tetragonal Fe₃CoPt₄ in P4/mmm, (110) facet, 5.7 Å film; EAM (force field); surface energy per unit area: 2.64 J m⁻²
In2PAs in Pca21, (110) surface, 10.3 Å film; PET-OMat-S (machine-learned potential); surface energy per unit area: 0.55 J m⁻²
trigonal CoAu₂CuSn₄ in P3m1, (11-20) facet, 8.2 Å film; PET-OMat-S (machine-learned potential); surface energy per unit area: 0.74 J m⁻²
tetragonal InAl₄P₅ in I-4, (100) facet, 4.4 Å film; r²SCAN; surface energy per unit area: 1.25 J m⁻²
monoclinic In₂Te in C2/m, (110) facet, 8.2 Å film; LDA (remark: doubtful: it includes the strain energy of another functional's geometry); surface energy per unit area: 0.32 J m⁻²
rhombohedral Pt₂Ag₃ in R-3m, (10-11) facet, 4.8 Å film; r2SCAN+SOC (remark: doubtful: it includes the strain energy of another functional's geometry); surface energy per unit area: 1.48 J m⁻²
monoclinic Li₂CaBr₄ in C2/m, (110) facet, 4.0 Å film; HSE06; surface energy per unit area: 0.20 J m⁻²
tetragonal MnCo₂Al₃ in P4/mmm, (110) facet, 6.0 Å film; PET-OMat-S (machine-learned potential); surface energy per unit area: 1.97 J m⁻²
rhombohedral CdZn₄Se₄Te in R3m, (11-20) facet, 4.1 Å film; HSE06; surface energy per unit area: 0.19 J m⁻²
monoclinic CoGeO₃ in C2/c, (001) facet, 4.9 Å film; PBEsol; surface energy per unit area: 0.96 J m⁻²
Cd4HgSe5 in R3m, (11-20) surface, 4.3 Å film; LDA (remark: doubtful: it includes the strain energy of another functional's geometry); surface energy per unit area: 0.39 J m⁻²
monoclinic InAl₃P₄ in Cm, (010) facet, 9.8 Å film; PBEsol; surface energy per unit area: 0.81 J m⁻²
tetragonal Y₅SnS₄ in I4/m, (110) facet, 12.5 Å film; HSE06 (remark: doubtful: it includes the strain energy of another functional's geometry); surface energy per unit area: 0.88 J m⁻²
TaCu2Zn3 in P4/mmm, (110) surface, 4.0 Å film; HSE06 (remark: doubtful: it includes the strain energy of another functional's geometry); surface energy per unit area: 1.50 J m⁻²
Cd2SnGeP4 in I-4, (100) surface, 11.6 Å film; PBEsol; surface energy per unit area: 0.73 J m⁻²
monoclinic LiCaGaN₂ in P2₁/c, (010) facet, 6.9 Å film; PBEsol+D3 (remark: doubtful: it includes the strain energy of another functional's geometry); surface energy per unit area: 1.80 J m⁻²